crystal	symmetry	case	functional	remark	result
KYS₂	R-3m, rhombohedral	-	r2SCAN meta-GGA	-	hole conductivity effective mass (directional harmonic mean) 0.600 mₑ; VRH shear modulus G 30.85 GPa; aggregate Young's modulus Y (VRH) 75.98 GPa; elastic stiffness constant C11 98.98 GPa; elastic stiffness constant C12 26.23 GPa
Y₃GeN	Pm-3m, cubic	-	DFT (PBEsol)	-	volume per atom 20.2 Å^3/atom
TaW₇	C2/m, monoclinic	uniaxial strain ε = +0.8% along [100]	HSE06 hybrid DFT	-	volume per atom 16.1 Å^3/atom
C6H5ClN2	P-1	-	DFT-LDA	doubtful: it includes the strain energy of another functional's geometry	E_form -0.13 eV per atom
VMo2Si3C6	P3m1	-	r2SCAN meta-GGA	doubtful: the average over energy may be far from the value at the Fermi level itself, and can even change the other way	near-Fermi-level density of states (DOS, window half-width ≈ 0.4 eV) 0.424 states/eV per atom
TiPd2O6	P-31m	-	MS2	-	calculated bandgap 1.23 eV
Ti₄Co₃IrSb₄	P-43m, cubic	-	PET-OMat-S (machine-learned potential)	-	minimum optical phonon frequency ω_min at the Γ point (imaginary modes negative) 97.26 cm^-1
ordered Ba₀.₅Sr₀.₅Cl₂	P4/mmm, tetragonal	biaxially strained by +1.6% in the (110) plane	DFT (PBEsol)	-	average electron effective mass 0.50 mₑ
Mn₃STe₂	P3m1, trigonal	-	MS1	doubtful: it includes the strain energy of another functional's geometry	E_form -0.47 eV per atom
Ag₂TiSe₃	Cmc2₁, orthorhombic	-	DFT (PBEsol)	-	E_form -0.48 eV per atom
Fe₂NiSi	P4/mmm, tetragonal	-	r2SCAN meta-GGA	-	calculated bandgap 0.00 eV
Zr₂S	P6₃/mmc, hexagonal	at a pressure of 7.5 GPa	r2SCAN meta-GGA	-	lattice parameter a 3.375 Å; cell parameter along the c axis 11.77 Å; mass density 6.135 g cm⁻³; average distance from each atom to its closest neighbor 2.611 Å; d_min(S–first shell) 2.611 Å; maximum distance from S to its first-shell neighbors 2.611 Å
MgCdHg₄S₆	Cm, monoclinic	+1.6% strain along [100], no Poisson relaxation	DFT (PBEsol)	-	average electron effective mass 0.05 mₑ
Ti2Nb3Ru5	P4/mmm	at 10 GPa	HSE06 hybrid DFT	-	volume per atom 14.4 Å^3/atom
CuAu-ordered CuInS2	P-4m2	+1% uniaxial strain along [110]	WC	-	energy difference ΔE with respect to the unstrained lattice 0.225 meV atom⁻¹; σ_uniaxial (tensile > 0) 0.421 GPa
Ir₄Cu₅Al₃	P3m1, trigonal	-	r2SCAN+rVV10	doubtful: it includes the strain energy of another functional's geometry	E_form -0.25 eV per atom
BaMoWO₆	P-31m, trigonal	-	r2SCAN meta-GGA	-	volume per atom 15.5 Å^3/atom
CsCl-type LaIn	Pm-3m	-	BEEF-vdW	-	volume per atom 31.6 Å^3/atom
MgCu₂SiTe₃S	Pc, monoclinic	-	M06-SX	-	onset energy of strong light absorption (abs. coeff. 10/μm) 2.840 eV; reflectivity at 589 nm 26.06 %; n(589 nm) 3.085; extinction coefficient k at 589 nm 0.014; n(193 nm) 2.357; extinction coefficient k at 193 nm 2.049
Ca2SrCuO4	Cmmm	-	SevenNet-l3i5 (machine-learned potential)	-	volume per atom 14.7 Å^3/atom
Ti₅Rh	C2/m, monoclinic	-	MACE-MPA-0 (machine-learned potential)	-	volume per atom 16.3 Å^3/atom
C₄H₇BrINSe₂	Cc, monoclinic	-	ωB97X	-	calculated lowest direct band-gap energy E_dir 7.971 eV
SnBi₄S₇	Cm, monoclinic	-	GLLB-SC	-	calculated lowest direct band-gap energy E_dir 1.034 eV
VCuO2	P63/mmc	-	AM05	-	magnetic moment per atom 0.07 Bohr magnetons per atom